Calculated properties

amorphous SiO2 with 4.1 OH per nm², carrying the product of O-H* + RuCp2 → O-Ru(C5H5)* + CpH, H2 adsorbed, 1.45 nm² cell by ωB97M-V//r²SCAN+rVV10 (remark: not checked against measurements; one patch of a glass that a learned potential made; the precursor's own reaction is doubtful; the slab has a lower form) -> molecular ΔE_ads (negative for binding) -0.40 eV
pristine Mo(110), HfCl4 adsorbed on a full inhibitor layer of 3-hexyne (bound by hexyne → C6H9* + ½ H2; 3.3 per nm²), less one molecule per cell,, 1.54 nm² periodic slab model by rev-vdW-DF2//r²SCAN+rVV10 (remark: not checked against measurements; it binds more strongly between the inhibitors) -> molecular ΔE_ads (negative for binding) -0.45 eV
TiN(111), with a full layer of O in the places of the next N, and H on one O in three, (ethylcyclopentadienyl)(pyrrolyl)ruthenium adsorbed, 0.93 nm² cell by r²SCAN+rVV10 (remark: not checked against measurements) -> molecular ΔE_ads (negative for binding) -1.35 eV
pristine W(110), (2,4-dimethylpentadienyl)(ethylcyclopentadienyl)ruthenium adsorbed, 1.13 nm² periodic slab model by RPBE//r²SCAN+rVV10 (remark: not checked against measurements; crowded by its periodic images; the adsorbed molecule has a nearly broken bond) -> molecular ΔE_ads (negative for binding) -0.89 eV
bare Ru(0001), pentakis(dimethylamido)tantalum adsorbed on a full inhibitor layer of acetylacetone (enol) (bound by Hacac → C5H7O2* + ½ H2; 2.5 per nm²), less one molecule per cell,, 1.57 nm² cell by rev-vdW-DF2//r²SCAN+rVV10 (remark: not checked against measurements) -> molecular ΔE_ads (negative for binding) -0.93 eV
amorphous HfO₂ surface with an OH density of 6.7 nm⁻², trimethoxy(phenyl)silane adsorbed, 1.19 nm² periodic slab model by rev-vdW-DF2//r²SCAN+rVV10 (remark: not checked against measurements; includes a surface proton's move; one patch of a glass that a learned potential made) -> molecular ΔE_ads (negative for binding) -1.35 eV
amorphous Al₂O₃ surface with an OH density of 7.2 nm⁻², tricarbonyl(cycloheptatriene)molybdenum adsorbed on a full inhibitor layer of aniline (bound by aniline + OH* → C6H6N* + H2O; 4.5 per nm²), 1.11 nm² periodic slab model by r²SCAN+rVV10 (remark: not checked against measurements; one patch of a glass that a learned potential made; the slab has a lower form) -> molecular ΔE_ads (negative for binding) -0.59 eV
bare Cu(111), trichloro(cyclopentadienyl)hafnium adsorbed on a full inhibitor layer of acetylacetone (enol) (bound by Hacac → C5H7O2* + ½ H2; 2.7 per nm²), 1.48 nm² cell by r²SCAN+rVV10 (remark: not checked against measurements; it binds more strongly between the inhibitors; the inhibitors move aside, over an unknown barrier) -> molecular ΔE_ads (negative for binding) -0.93 eV
NH₂/NH-terminated amorphous Si₃N₄ (4.3 NH₂/nm², 4.3 NH/nm²), dimethylbis(methylcyclopentadienyl)hafnium adsorbed, 2.33 nm² periodic slab model by ωB97M-V//r²SCAN+rVV10 (remark: not checked against measurements; one patch of a glass that a learned potential made; the slab has a lower form) -> molecular ΔE_ads (negative for binding) -0.97 eV